At the scalar-relativistic ωB97M-V level, an isolated pair of neutral Na and Pd atoms (lowest electronic state found, classical scattering by the repulsive part of the potential, by centre-of-mass energy) (remark: not checked against measurements) shows a momentum transfer cross-section σmt at a collision energy of 100 eV of 3.42 Å², a momentum transfer cross-section σmt at a collision energy of 300 eV of 2.02 Å², a momentum transfer cross-section σmt at a collision energy of 1000 eV of 1.00 Å² and a momentum transfer cross-section σmt at a collision energy of 3000 eV of 0.474 Å².
At the transition-state theory on HSE06-D3(BJ)//r²SCAN+rVV10 level, MoO2Cl2 adsorbed on a full inhibitor layer of (dimethylamino)trimethylsilane (bound by SiMe3(NMe2) + H* → SiC3H9* + C2H7N; 2.7 per nm²), less one molecule per cell, on amorphous WO3 with 4.1 OH per nm² (a model of tungsten's native oxide) (1.46 nm² cell, gas at 10 Pa) (remark: not checked against measurements; one patch of a glass that a learned potential made; with estimated vibrations) shows a log10 of the equilibrium fractional coverage of the molecular (non-dissociated) precursor state at 400 °C, ignoring its reactions of -7.4.
According to PBEsol ΔSCF on r²SCAN geometries, a vacancy–hydrogen defect pair (v_O–H_i) in wurtzite BeO (P6_3mc) (charge -1, atom: Be with 4 O at 1.60 to 1.65 Å, 3.1 Å from the defect) (remark: such values missed their lab check, which had only other elements) has a Be 1s XPS chemical shift relative to the defect-free host of -0.75 eV.
According to ωB97X-D3(BJ), gaseous NbOCl2 (name: dichlorooxoniobium) has a Nb–O distance of 1.674 angstrom, a centre-to-ligand Nb–Cl distance of 2.298 angstrom, an angle between two Nb–Cl bonds of 129 degrees and a θ(Cl–Nb–O) of 116 degrees.
At the r²SCAN+rVV10 level, polar orthorhombic (Pca21) HfO2 with Gd on 6.25% of the cation sites and Nb on 6.25% of the cation sites (stress-free, one quasi-random Hf28Gd2Nb2O64 cell, uniform polarization reversal through the tetragonal structure) shows an average relative displacement of anions and cations on polarization reversal of 0.572 angstrom and a path-averaged effective charge of an anion of -1.96 e.
At the r²SCAN-D4//ωB97X-D3(BJ) level, the electron-impact fragmentation of CuF2 gas into the cation CuF⁺ and the atomic anion F⁻ (remark: not checked against measurements) shows a minimum energy thermochemically required for the reaction at 0 K of 11.02 eV.
According to ωB97M-V/SMD//B3LYP-D4, the aqueous cleavage of the Si-N bond of Si(NH2)2(OH)-NHSiH3 (a cluster model of silicon nitride) by water (helped by F⁻) (3 further explicit waters, etchant at 1 mol/L, associative path) (remark: this method missed its lab check) has a ΔG(separated reactants → reactant complex) at 25 °C of 14.7 kJ/mol, a Gibbs free energy of the first transition state (Si-O bond formation) relative to the separated reactants at 25 °C of 75.6 kJ/mol, a free-energy difference at 25 °C (first intermediate, an adduct, minus separated reactants) of 61.9 kJ/mol, a G_rel of the 2nd TS (2 H transfers, T = 25 °C, zero at isolated reactants) of 64.0 kJ/mol, a G_rel of intermediate 2 (adduct, 25 °C, reference: reactants at infinite separation) of 1.9 kJ/mol and a G_rel of the 3rd intermediate (adduct, T = 25 °C, zero at isolated reactants) of 56.5 kJ/mol.
At the RPBE on r²SCAN+rVV10 geometries level, an MFM capacitor at V = 0 (film: Pca21 Hf0.5Zr0.5O2 (111), both electrodes: Ru (0001)) (6 cation planes thick, ordered alloy, hcp Ru strained to fit the film, abrupt single-domain model, polarization counted from cubic fluorite, polarized from bottom to top, with one added O atom in the top electrode, one per 45 Å², neutral cell) (remark: not checked against measurements) shows a formation energy of the added O (relative to O2 at 0 K, uncorrected) of 0.57 eV.
At the harmonic transition-state theory on r²SCAN+rVV10//rev-vdW-DF2 level, N2H4* → 2 NH2* on NH-precovered Ru(0001) (9.8 NH/nm²) (1.02 nm² of surface per periodic cell) (remark: the same calculation in rev-vdW-DF2 missed its lab check on clean surfaces' barriers; the barrier may be too high, as the path starts above the reactants' lowest state; the layer rearranges into a higher form than its reference, and a lower one may exist; any barrier to entering the layer is left out) shows a log10 of the reactive sticking probability at 300 °C, assuming no blocking by the layer of -1.2.
According to B3LYP-D4/C-PCM, the third transition state in the aqueous cleavage of the Si-Si bond of Si(OSiH3)2(SiH3)-SiH3 (a cluster model of silicon under its native oxide) by F⁻ (3 further explicit waters, etchant at 1 mol/L, associative path; at this point: H transfer) has a distance between the central Si and the leaving Si of 3.940 angstrom and an unsigned wavenumber of the imaginary mode of 1339 cm^-1.
According to r²SCAN-D4//ωB97X-D3(BJ), SiN → Si + N (gas phase) (parent molecule: silicon mononitride) (remark: not checked against measurements) has a bond dissociation energy at 0 K of 4.53 eV.
At the ωB97M-V/C-PCM//B3LYP-D4 level, the aqueous cleavage of the Sn-O bond of Sn(OH)3-OSn(OH)3 (a cluster model of SnO2) by acid hydrolysis with H3O⁺ (4 further explicit waters, etchant at 1 mol/L, hydrolysis) (remark: this method missed its lab check; the change with temperature is unreliable; the metal has fewer neighbors than in many solids, so may react far more easily than its film; the metal may hold too few waters; ωB97M-V's barriers on metals are below measured ones; forms with a further bridge, which can be much lower, were left out) shows a log10 of the Eyring rate constant per bond (s⁻¹) at 80 °C and 1 M etchant of 7.3 and a log10 of the Eyring rate constant per bond (s⁻¹) at 160 °C and 1 M etchant of 8.3.
At the ωB97M-V//ωB97X-D3(BJ) level, the gas-phase dissociation Sb(NMe2)⁺ → Sb⁺ + NMe2 (remark: not checked against measurements; an atom's spin-orbit lowering may be too small) shows an energy change on dissociation at 0 K of 3.61 eV.
At the r²SCAN on HSE06 geometries level, an arsenic–carbon defect pair (As_Si–C_i) in diamond cubic Si (charge 0, spin 1/2, about Cs symmetry, nucleus: Si with 1 C at 1.85 Å and 3 Si at 2.35 to 2.44 Å, 1.85 Å from the atom with the most spin) (remark: sensitive to the k-mesh) shows an atomic spin population (Voronoi partitioning) of 0.001 electrons.
According to LDA, Pca2₁ Hf0.5Zr0.5O2 with Lu on 12.5% and Nb on 12.5% of the cation sites (zero stress, single Hf12Zr12Lu4Nb4O64 SQS, homogeneous polarization switching via the tetragonal phase) (remark: the same calculation in r2SCAN+rVV10 missed its lab check; real films switch at far lower fields) has a forward-switching intrinsic Ec, from the steepest gradient of the energy–polarization path of 11.8 MV/cm and an Ec (intrinsic, max. path slope, backward) of 12.6 MV/cm.
At the r²SCAN level, an O atom (bonded to 2 In and 2 Zn; 3.74 Å from the defect) at an O vacancy holding two H (charge +2; as one H on metal and a hydroxyl; the missing O was bonded to 2 In and 2 Ga; nearest metals Ga at 1.8 Å, Ga at 2.2 Å, In at 2.4 Å, In at 2.5 Å and Zn at 3.5 Å) in amorphous indium gallium zinc oxide with an atomic ratio of In:Ga:Zn = 4:2:3 (remark: such values missed their lab check; a learned potential made the glass) shows a C_Q(¹⁷O) of 3.01 MHz and an asymmetry ηQ of the quadrupole coupling tensor of 0.38.
According to r²SCAN+rVV10, Sb on Cd's site in wurtzite CdS (P63mc) has a closest antimony–sulfur distance, charge state +3 of 2.37 angstrom and a Δr(Sb) from the lattice site, q = +3 of 0.02 angstrom.
At the PBE0-D3(BJ)//ωB97X-D3(BJ) level, gaseous GeH2(OMe2) (name: (dimethyl ether)dihydridogermanium) (remark: not checked against measurements) shows a vertical IP of 7.98 eV, an adiabatic IE of 7.27 eV, an electron affinity (adiabatic, anion in loosely held pieces) of 0.70 eV and an anion vertical detachment energy (anion consists of loosely bound fragments) of 1.36 eV.
At the rev-vdW-DF2 level, the reaction Ti(N(CH3)2)* → Ti(CH3NCH2)* + H* on Al-terminated Al3Ti(110) (remark: the barrier may be too low, as DFT didn't follow the whole path) shows a C-H bond length in the transition state (breaking bond) of 1.60 angstrom, a ν‡ (magnitude of the imaginary frequency, fixed slab) of 948 cm^-1, a net Bader charge of the adsorbate at the transition state of -0.35 e and a ZPE correction to Ea,fwd of -0.13 eV.
According to TASK on r²SCAN geometries, Ge (Fd-3m) with Te on 1.85% of the Ge sites (8.1×10²⁰ cm⁻³) (periodic array of neutral dopants, at the undoped r2SCAN lattice, no spin-orbit coupling, conduction band edge taken at L) (remark: not checked against measurements) has a position of the Γ conduction-band minimum relative to Ec before doping of -0.077 eV, a change with doping in the energy of the zone-centre valley relative to the conduction band edge of 0.158 eV, a Δ-valley energy at 0.81 Γ–X relative to the CBM (undoped) of 0.439 eV and a doping-induced shift of the conduction band valley at 0.81 of the way from Γ to X relative to the band edge of 0.020 eV.
According to RPBE//rev-vdW-DF2, the reaction AlH2(N(CH3)3)* → AlH2* + N(CH3)3* on Al/Ni-terminated NiAl(110) has an ETS − EIS, with the adsorbed reactant as initial state of 0.56 eV.
According to r²SCAN+rVV10, a free-standing (112) film of 8 cation layers cut from tetragonal (P42/nmc) HfO2 (indexed on a 3.6 × 3.6 × 5.2 Å cell, with 1 HCl taken up on each face per 36 Å² cell) (remark: not checked against measurements; it may have no barrier to the lower form; only metastable) has a mean d(cation–Cl) for 1-coordinate Cl at the surface of 2.39 angstrom, a Bader charge averaged over surface Cl atoms with 1 cation–Cl bond of -0.65 e, a mean cation–O bond length for 3-coordinate O at the surface of 2.08 angstrom, a mean Bader charge qB of μ_3-O at the surface of -1.29 e, a ⟨M–OH⟩ bond length for surface OH on 1 metal center of 1.90 angstrom and a ⟨q_Bader⟩ of μ_1-OH at the surface of -0.60 e.
At the ωB97M-V//ωB97X-D3(BJ) level, the gas-phase dissociative electron attachment e⁻ + InMe(OH2) → In(OH2) + CH3⁻ (remark: not checked against measurements) shows a minimum energy thermochemically required for the reaction at 0 K of 2.28 eV.
At the harmonic transition-state theory on optB88-vdW//rev-vdW-DF2 level, the formation of N* and O* from NO* on the Ru/Si-terminated (110) slab of RuSi in its CsCl-type phase (remark: the same calculation in rev-vdW-DF2 missed its lab check on barriers) shows a log10 k_fwd (s⁻¹) at 200 °C of 6.3, a log10 k_fwd (s⁻¹) at 300 °C of 7.3, a log10 k_fwd (s⁻¹) at 400 °C of 8.0 and a log10 of the reverse reaction rate per site in s⁻¹ at unit coverages and 300 °C of -7.2.
According to r²SCAN+rVV10, monoclinic (P21/c) Hf0.5Zr0.5O2 (clamped to the polar phase's (001) plane at -1% biaxial strain, in its own lowest orientation, one quasi-random Hf16Zr16O64 cell) has an effective coordination number of hafnium of 6.7, an average bond length of Hf of 2.119 angstrom, an effective coordination number of zirconium of 6.7, an average bond length of Zr of 2.130 angstrom, an effective coordination number of oxygen of 3.4 and an average bond length of O of 2.124 angstrom.
According to LAK on r²SCAN geometries, a hydroxyl's O at an O vacancy holding two H (charge +2) in amorphous InGaZnO4 of low density (5.24 g/cm³) (remark: such values missed their lab check; a learned potential made the glass; some sites include a lasting rearrangement of the glass) has an unsigned ¹⁷O QCC (C_Q), avg. of 8 sites of 6.28 MHz, a smallest absolute ¹⁷O quadrupole coupling constant C_Q among 8 sites of 3.96 MHz, a ¹⁷O C_Q magnitude (max of 8 sites) of 7.45 MHz and a 1σ spread in the magnitude of C_Q(¹⁷O) across 8 sites of 1.13 MHz.
According to ωB97M(2)//PBE0-D3(BJ), the gas-phase reaction [Cd(OtBu)2]2 → 2 Cd(OtBu)2 (remark: not checked against measurements) has an enthalpy change of dissociation at 298 K of 169.8 kJ/mol.
According to PBE0-D3(BJ)//ωB97X-D3(BJ), the gas-phase dissociation SnCl4(PMe3) → SnCl4 + PMe3 (remark: not checked against measurements) has a bond dissociation energy at 0 K of 1.02 eV.
According to rev-vdW-DF2//r²SCAN+rVV10, HCOOH adsorbed on β-Si3N4(0001) with 6.0 F and 6.0 NH per nm² (coverage 0.67 per nm², intact) (remark: not checked against measurements) has an adsorption energy (negative if bound) of -0.49 eV.
At the HSE06 + Boltzmann transport with a constant mean free path level, Pd5TlSe (P4/mmm) (after r2SCAN structural relaxation) (remark: not checked against measurements) shows a transverse ordinary magnetoresistance Δρ/ρ0 (three-axis mean, B × mean free path = 100 T·nm) of 1.4 %, a transverse ordinary magnetoresistance Δρ/ρ0 (three-axis mean, B × mean free path = 1000 T·nm) of 40 %, a three-axis-averaged longitudinal orbital magnetoresistance at Bλ = 100 T·nm of 0.61 % and a three-axis-averaged longitudinal orbital magnetoresistance at Bλ = 1000 T·nm of 15 %.
According to HSE, a vacancy–hydrogen defect pair (v_O–H_i) in bixbyite In2O3 (Ia-3) (spin magnetic moments of 1 and 0 μB in charge states +2 and +1, respectively, metastable in charge state +1) (remark: one charge is never the lowest (negative U); the pair isn't bound at some charges; the host also self-traps holes; such energies were too low in their lab check) has an Eem^vert (h⁺ capture, initial q = +1) of 1.88 eV.
According to r²SCAN + Boltzmann transport, bcc Mo(100) with 8.2 N atoms per nm², deposited at random and annealed (mean of 2 samples, 159 Å² surface cell) (remark: this method missed its lab check; the bare face reconstructs in this cell) has a fraction of drift momentum lost in surface scattering, 1 - p (0 if specular) of 0.656 and a (ρ_film − ρ0)·t/2 for a thick film with two identical surfaces of 8.39 μΩ cm nm.